Computed values

r2SCAN meta-GGA run on θ-CuAl2 with Ni substituted on Al sites at the (112)[1-10] symmetric tilt grain boundary, one solute atom per 0.83 nm² (remark: not checked against measurements) finished: impurity segregation energy at the most favourable site with respect to a substitutional lattice site in bulk CuAl2 (negative = exothermic) = -1.05 eV
r2SCAN meta-GGA run on Cl at an Al site of the metastable coincidence interface joining the Al-terminated (001) face of θ-CuAl2 to the N-terminated (0001) face of WC-type TaN, substituting on the most compressed Al site, one solute atom per 1.08 nm², matched at 3:15 surface cells, rotated by 15°, TaN strained by 0.1% and -3.7% (remark: not checked against measurements; an idealized interface, with no sites tried inside the TaN; the clean interface may be only metastable; may depend strongly on the coverage; a lower structure may exist; the solute relaxes over 1 Å off that site) finished: impurity segregation energy with respect to a substitutional lattice site in bulk CuAl2 (negative if bound) = 0.56 eV
rev-vdW-DF2 run on Ag substituting for Cu at the coincidence interface of Al-terminated θ-CuAl2(001) with two sheets of graphene, one solute atom per 1.08 nm², matched at 3:20 surface cells, rotated by 15°, graphene strained by 3.5% and -0.4% (remark: not checked against measurements; an idealized interface, with no sites tried inside the graphene) finished: impurity segregation energy at the most favourable site with respect to a substitutional lattice site in bulk CuAl2 (negative = exothermic) = -0.34 eV
r2SCAN meta-GGA run on Si substituting for Al at the coincidence interface of Al-terminated θ-CuAl2(001) with Ti(0001), one solute atom per 1.08 nm², matched at 3:15 surface cells, rotated by 15°, Ti strained by 0.1% and -3.6% (remark: not checked against measurements; an idealized interface, with no sites tried inside the Ti; the partner has distorted; may depend strongly on the coverage; the host has moments that may be an artifact; the interface was relaxed in a higher electronic state; the solute relaxes over 1 Å off that site) finished: impurity segregation energy at the most favourable site with respect to a substitutional lattice site in bulk CuAl2 (negative = exothermic) = -0.79 eV
DFT (PBEsol) run on Co on the Al site at the CSL interface between Al-terminated θ-CuAl2(001) and TiN(001), one solute atom per 0.72 nm², matched at 1:4 surface cells, rotated by 0°, TiN strained by 0.3% and 0.3% (remark: not checked against measurements; an idealized interface, with no sites tried inside the TiN) finished: impurity segregation energy at the most favourable site with respect to a substitutional lattice site in bulk CuAl2 (negative = exothermic) = -0.93 eV